{"formula": "solid Ba2(C9H10BN6)4 (C9H10BN6 has SMILES c1cnn([BH-](n2cccn2)n2cccn2)c1)", "case": "disordered molecular crystal modeled as ordered, space group C2/c, 2 formula units in the primitive cell", "xc": "rev-vdW-DF2", "mean Ba-N bond length [Å]": 2.937, "mean Ba-C bond length [Å]": 3.182, "shortest intermolecular N-H contact [Å]": 2.47, "shortest intermolecular C-H contact [Å]": 2.68, "shortest intermolecular H-H contact [Å]": 2.14}